Calculated properties

Task: estimate the r2SCAN meta-GGA result for SmPd3S4 (Pm-3n).
Answer: volume-specific absorption cross-section σ_abs/V of a small sphere in H₂O (400–700 nm) 14 μm²/μm³ and volume-specific absorption cross-section σ_abs/V of a small sphere in H₂O (700–1350 nm) 4.3 μm²/μm³

Q: What does r2SCAN meta-GGA give for Zr2Ni2Si3 (Cmcm)?
A: The CIE 1976 lightness is 77, the a* (CIELAB colour) is 0.00, the colour coordinate b* is 5 and the C* is 5.

Task: estimate the r2SCAN meta-GGA result for GdRh3B2 (P6/mmm).
Answer: ρ × λ (worst axis) 24.7 ×10⁻¹⁶ Ω m² and charge-current spin polarization Pj 3 %

Task: estimate the r2SCAN meta-GGA result for Ca2RhPt4Ge3 (P-4m2).
Answer: rhodium 4d occupation number per atom 8.5, Rh 4d-band center vs. EF (occupied states) -2.18 eV, platinum 5d occupation number per atom 9.1, Pt 5d-band center vs. EF (occupied states) -3.99 eV, germanium 4s occupation number per atom 1.5 and Ge 4s-band center vs. EF (occupied states) -9.39 eV

Task: estimate the r2SCAN meta-GGA result for Mg3Au3Al2 (P63/mcm).
Answer: K0 93 GPa

Task: estimate the r²SCAN+rVV10 result for La6Sb3As2Te (C2/m).
Answer: ΔHf -1.69 eV/atom

Task: estimate the r²SCAN+U result for Ca2CoWO6 (P21/c).
Answer: electron effective mass 7.30 mₑ

Task: estimate the r²SCAN+rVV10 result for C6H22Cl7N4Rh (C2/c).
Answer: ΔHf -0.48 eV/atom

Q: What does r2SCAN meta-GGA give for Ca2Mg3Rh2 (C2/m)?
A: The C44 is 44.2 GPa, the C55 is 24.6 GPa, the C66 is 30.7 GPa, the C15 is -0.5 GPa, the C25 is 6.0 GPa and the C35 is 8.2 GPa.

Task: estimate the r2SCAN meta-GGA result for BaSr2RhO5 (Immm).
Answer: nearest-neighbour Rh–O distance 1.91 angstrom, nearest-neighbour Sr–O distance 2.47 angstrom and nearest-neighbour Ba–O distance 2.90 angstrom

Task: estimate the r2SCAN meta-GGA result for Y4PdGe3 (Pmm2).
Answer: ρ × λ (worst axis) 51.9 ×10⁻¹⁶ Ω m²

Task: estimate the r²SCAN+rVV10 result for C26H32N2NiO2S4 (P-1).
Answer: nearest-neighbour H–C distance 1.08 angstrom, nearest-neighbour C–O distance 1.30 angstrom, shortest C–C bond length 1.39 angstrom, nearest-neighbour N–C distance 1.45 angstrom, nearest-neighbour C–S distance 1.70 angstrom and nearest-neighbour Ni–S distance 2.18 angstrom

Task: estimate the r2SCAN meta-GGA result for MgIr2Zn3Si2 (P3m1).
Answer: shear modulus 73.8 GPa, modulus of elasticity in tension 191 GPa, transverse contraction ratio 0.29, crystal density 9.11 g cm⁻³, bulk modulus under hydrostatic loading 146 GPa and A^U 0.45

Task: estimate the HSE06 hybrid DFT result for VTe4O12 (P1).
Answer: calculated VBM–CBM gap 2.58 eV

Task: estimate the HSE06 hybrid DFT result for RbCrSnS4 (Pm).
Answer: calculated VBM–CBM gap 2.03 eV

Task: estimate the r2SCAN meta-GGA result for LaRh4B4 (P42/n).
Answer: ρ × λ (worst axis) 44.6 ×10⁻¹⁶ Ω m²

Task: estimate the r²SCAN+rVV10 result for RbNpS3 (Pm-3m).
Answer: μ_Np 2.33 Bohr magnetons and μ_S -0.16 Bohr magnetons

Task: estimate the r²SCAN+U+rVV10 shifted to the HSE06 gap result for Fe(AsF3)2(AsF6)2 (P21/c).
Answer: refractive index in the long-wavelength limit 1.51, high-frequency dielectric constant ε∞ 2.27, real refractive index (589 nm) 1.52, birefringence in the long-wavelength limit 0.012, birefringence (λ = 589 nm) 0.013 and V-number 56

Task: estimate the r2SCAN meta-GGA result for ScCo2RuB (P4/mmm).
Answer: CIE 1976 lightness 78, a* (CIELAB colour) -2, colour coordinate b* 0.00 and C* 2

Q: What does r²SCAN+U give for CaInNpCl6 (P-31c)?
A: The average Bader volume of Ca is 13.2 Å³, the average Bader volume of In is 33.4 Å³, the average Bader volume of Np is 21.6 Å³ and the average Bader volume of Cl is 36.8 Å³.

Task: estimate the r²SCAN+rVV10 shifted to the HSE06 gap result for Tl3In3SnBr8 (R-3m).
Answer: refractive index in the long-wavelength limit 2.24, high-frequency dielectric constant ε∞ 5.02, real refractive index (589 nm) 2.44, birefringence in the long-wavelength limit 0.001, birefringence (λ = 589 nm) 0.004 and E_onset (direct absorption, α = 1/μm) 2.40 eV

Q: What does r²SCAN+U+rVV10 give for MoI3 (P63/mcm)?
A: The principal EFG component Vzz at the Mo site is -0.57 ×10²¹ V/m², the asymmetry parameter of the electric field gradient at Mo is 0.01, the absolute value of the nuclear quadrupole coupling constant of molybdenum is 0.301 MHz, the highest Mo NQR frequency is 0.090 MHz, the principal EFG component Vzz at the I site is -43.3 ×10²¹ V/m² and the asymmetry parameter of the electric field gradient at I is 0.27.

Task: estimate the r²SCAN+U result for Mn3Ti3Sn2O16 (Cm).
Answer: hole effective mass along the b axis 2.0 mₑ

Task: estimate the r2SCAN meta-GGA result for cubic Rb2KGaF6.
Answer: ΔHf -3.07 eV/atom

Q: What does r2SCAN meta-GGA give for Y2Pt4ZnSi3 (P-4m2)?
A: The mean atomic volume is 17.4 Å³/atom.

Q: What does r2SCAN meta-GGA give for ZnGa6Al (C2/m)?
A: The principal EFG component Vzz at the Zn site is 3.93 ×10²¹ V/m², the asymmetry parameter of the electric field gradient at Zn is 0.22, the absolute value of the nuclear quadrupole coupling constant of zinc is 11.6 MHz, the highest Zn NQR frequency is 3.45 MHz, the principal EFG component Vzz at the Al site is 1.86 ×10²¹ V/m² and the asymmetry parameter of the electric field gradient at Al is 0.55.

Task: estimate the r²SCAN + SOC result for ZrTi2Co9 (R-3m).
Answer: MAE per unit volume 0.90 MJ/m³, E_MCA 0.077 meV per magnetic atom, magnetocrystalline anisotropy field μ₀H_A 2.7 T, magnetic hardness parameter √(K/(μ₀M_s²)) 1.27, theoretical (BH)_max 140 kJ/m³ and μ₀M_spin 0.84 T

Q: What does r²SCAN+rVV10 shifted to the HSE06 gap give for Rb2C6O4Br2·2H2O (P21/c)?
A: The refractive index in the long-wavelength limit is 1.86, the high-frequency dielectric constant ε∞ is 3.45, the real refractive index (589 nm) is 2.00, the birefringence in the long-wavelength limit is 0.466, the birefringence (λ = 589 nm) is 0.598 and the E_onset (direct absorption, α = 1/μm) is 2.34 eV.

When NiSe2 (Pa-3) is measured, the density is 6.7948 g/cm³ (300 K).
Task: estimate the r2SCAN meta-GGA result for pyrite-type NiSe2 (Pa-3).
Answer: shear modulus 55.1 GPa, modulus of elasticity in tension 133 GPa, transverse contraction ratio 0.21, crystal density 6.55 g cm⁻³, bulk modulus under hydrostatic loading 76.7 GPa and A^U 0.00

Task: estimate the r2SCAN meta-GGA result for ScNiRuZn (F-43m).
Answer: volume-specific absorption cross-section σ_abs/V of a small sphere in H₂O (400–700 nm) 15 μm²/μm³ and volume-specific absorption cross-section σ_abs/V of a small sphere in H₂O (700–1350 nm) 5.4 μm²/μm³

Task: estimate the r²SCAN+U result for DyFe2PaO8 (I-4m2) (remark: 4f levels left out).
Answer: energy above the convex hull 195 meV atom⁻¹, crystal density 6.56 g cm⁻³ and net magnetic moment excluding 4f moments 0.00 μB per formula unit

Q: What does r²SCAN+rVV10 give for RbSrCl3 (Pnma)?
A: The dE_g/dP is 165 meV/GPa, the calculated band gap volume deformation potential is -3.62 eV, the calculated slope of the minimum direct gap vs. ln(V/V0) is -3.62 eV and the bulk modulus under hydrostatic loading is 21.9 GPa.